Calculated properties

Zr₃RhCo₂Ga₃ (space group P6̄2m, no. 189) by PET-OMat-S (machine-learned potential) => bulk modulus B_0 143 GPa